Simulation summary

MgLa2ZrO6 in C2/m, No. 12 by DD-RSH-CAM -> calculated VBM–CBM gap 6.87 eV
Ir4Ni in I4/m, No. 87 by DFT-HSE06 -> calculated VBM–CBM gap 0.00 eV